Formula & Space group & System & Method & Result \\
\hline
Zn15Be16SnSe32 & I-4 & - & B3LYP & volume 21.0 Å³ per atom \\
LiPd5Bi2 & Pmma & - & r2SCAN meta-GGA & volume 17.2 Å³ per atom \\
BiInS₃ & P2₁/m & Sn substituting for In & the study of a defect in HSE06 (with r2SCAN+rVV10's lattice and size correction) & defect's donor level by HSE06, below the conduction-band bottom 0.48 eV; defect's acceptor level by HSE06, above the valence-band top 1.52 eV; defect's deepest level by HSE06, from the nearer band edge 0.48 eV \\
InSbSe & Pm & - & optB86b-vdW & formation energy -0.28 eV per atom \\